* interstitial B at the Σ5 (310)[001] symmetric tilt grain boundary in CsCl-type NiAl, one B atom per 0.52 nm² of boundary, pulled along its normal at 0 K with the lateral lattice held, 112-site bicrystal 5.7 Å across at its narrowest with boundaries 13 Å apart, strain counted from the clean bicrystal's length: DFT-r2SCAN (remark: not fully relaxed) maximum void radius (center to nearest nucleus) at 21% strain 3.3 Å, largest in-plane relative displacement of adjacent atoms at 21% strain 1.9 Å
* the Σ5 (210)[001] symmetric tilt grain boundary in L12 Al3Sc, pulled along its normal at 0 K with the lateral lattice held, 56-site bicrystal 4.1 Å across at its narrowest with boundaries 13 Å apart, 450 eV cutoff, strain counted from the clean bicrystal's length: DFT-r2SCAN (remark: not fully relaxed) maximum void radius (center to nearest nucleus) at 18% strain 2.9 Å, largest in-plane relative displacement of adjacent atoms at 18% strain 0.3 Å